## zinc blende GaN with Sr on 16.7% of the cation sites and Ge on 16.7% of the cation sites, stress-free, one quasi-random Ga32Sr8Ge8N48 cell
r²SCAN+rVV10 results
average Bader charge of Ga: 1.62 e
average Bader charge of Ge: 2.00 e
average Bader charge of Sr: 1.44 e
average Bader charge of N: -1.65 e